First-principles data

YMgPdPt (space group F-43m)
functional: DFT (r2SCAN)
volume-specific absorption cross-section σ_abs/V of a small sphere in H₂O (400–700 nm): 37 μm²/μm³
volume-specific absorption cross-section σ_abs/V of a small sphere in H₂O (700–1350 nm): 3.7 μm²/μm³

Hf₃TaAl₂C₂ (space group P3m1)
functional: DFT (r2SCAN)
ω_p: 3.66 eV
Fermi velocity v_F (rms): 5.02 ×10⁵ m/s
ρ_0 × λ: 20.0 ×10⁻¹⁶ Ω m²
min. plasma freq.: 2.86 eV
maximum plasma energy ħω_p: 4.00 eV
product of resistivity and electron mean free path along the most favourable axis: 18.2 ×10⁻¹⁶ Ω m²

Rb₂PuHCl₆ (space group P1̄)
functional: r2SCAN+rVV10
DOS effective mass m_d* of the conduction band: 17 m_0
N_c at 300 K: 1.8e+21 cm^-3
E(next same-spin CB) − E(lowest CB): 0.01 eV
opposite-spin CB edge relative to the overall CB minimum: 1.62 eV
valence-band density-of-states effective mass: 25 m_0
effective DOS N_v (T = 300 K): 3.1e+21 cm^-3

CaHf₄(PO₄)₆ (space group R3̄)
functional: r2SCAN shifted to the HSE06 gap
n(E ⊥ c) at 589 nm: 1.65
n (E ∥ c, λ = 589 nm): 1.66